Calculated properties

When the (Lu_{Hf}–Lu_{Hf}) defect complex in baddeleyite-type HfO2 is calculated with HSE06, the complex binding energy (isolated defects minus complex) for EF at midgap is -0.19 eV and the complex binding energy (isolated defects minus complex) for EF at the CBM is -0.19 eV.